Compound	Symmetry	System	Method	Remark	Result
monoclinic ordered WTe1.75Se0.25	Cm, No. 8	-	rev-vdW-DF2	-	volume 25 Å³/atom
monoclinic Ta2Ru	C2/m, No. 12	ε_[100] = +1.2%, uniaxial	PBEsol	-	density of states within about 0.2 eV of the Fermi level 0.693 states/eV per atom; energy relative to the unstrained cell 1.306 meV/atom; uniaxial stress, positive in tension 2.188 GPa
CuHS	Aem2	-	r2SCAN+D3(BJ)	-	density 3.567 g/cm³; mean distance to the nearest neighbour 1.622 Å; lattice constant a 5.976 Å; lattice constant b 5.375 Å; lattice constant c 5.601 Å; mean distance from the Cu site to its 2 nearest neighbours 2.163 Å
triclinic C2H7N3O2	P-1, No. 2	pressure: 1 GPa	LDA	doubtful	hole mass (harmonic mean over directions) 3.051 m_e
tetragonal Ga2Al2NAs3	P-4m2, No. 115	biaxially strained by +2.25% in the (001) plane	N12-SX	-	onset of strong absorption (10 per μm) 2.198 eV; reflectance at 589 nm 31.48 %; refractive index at 589 nm 3.527; extinction coefficient at 589 nm 0.311; refractive index at 193 nm 2.025; extinction coefficient at 193 nm 2.942
tetragonal lead scandium tantalate (Pb2ScTaO6)	P4/mmm, No. 123	-	PBEsol	-	formation energy -2.4 eV/atom
monoclinic TaNb2Co2Al7	Cm, No. 8	-	SevenNet-0 (machine-learned potential)	without LO-TO splitting	highest zone-center phonon 373 cm-1
trigonal ScGaSi2	P-3m1, No. 164	-	HSE06	-	density of states within about 0.2 eV of the Fermi level 0.256 states/eV per atom
ZnAl4Sb4Te	R3m	-	PET-OMAD-S (machine-learned potential)	-	bulk modulus 47 GPa
rhombohedral SrOsF6	R-3m, No. 166	cell parameters taken from BaOsF6	HSE06	-	magnetic moment 0.2 μB/atom
tetragonal CrSO6	P4/mmm, No. 123	-	r2SCAN	-	density 3.477 g/cm³; mean distance to the nearest neighbour 1.662 Å; lattice constant a 3.516 Å; lattice constant c 6.956 Å; mean distance from the S site to its 6 nearest neighbours 1.673 Å
orthorhombic ZrV2C2	Immm, No. 71	cell parameters taken from ZrNb2C2	r2SCAN	-	mean distance to the nearest neighbour 2.107 Å; mean distance from the V site to its 4 nearest neighbours 2.126 Å
ZrTaCoSi2	I-4m2	-	SevenNet-0 (machine-learned potential)	-	formation energy -0.6 eV/atom
V3Se4	P-1	+1.5% uniaxial strain along [100]	r2SCAN	-	magnetic moment 0.0 μB/atom
monoclinic ordered SnS0.2Se0.8	C2/m, No. 12	pressure: 6 GPa	PBEsol	-	volume 24 Å³/atom
rhombohedral NiAu2Sn4	R-3m, No. 166	-	PBEsol+DMFT	-	largest lasting moment of a d shell in the paramagnet 0.071 μB; largest instantaneous moment of a d shell 0.960 μB; mass enhancement of the quasiparticles 1.097